Computed values

crystal  space group  case  theory  surface energy σ [J/m2]
Sn5ZrCdO13  C2/m, no. 12  (20-3) slab  r²SCAN  1.3